Calculated properties

HSE predicts that AlAg$_2$Ca$_2$ (space group Immm, no. 71) has a ΔE$_f$ of -0.31 eV/atom.
GGA-PBEsol gives Ca2 O6 Sc1 Ta1 (space group P4/mmm) a ΔE$_f$ of -3.13 eV/atom.
In the lab, CdGa2O4 (Fd-3m) shows a formation enthalpy of -324.1 kcal/mol, or -2.008 eV/atom (298 K). GGA-PBEsol gives cadmium gallate spinel a ΔE$_f$ of -1.72 eV/atom.
r2SCAN+D4 predicts that Ra$_2$Rb$_2$S$_3$ (space group C2/m, no. 12) has a ΔE$_f$ of -1.77 eV/atom.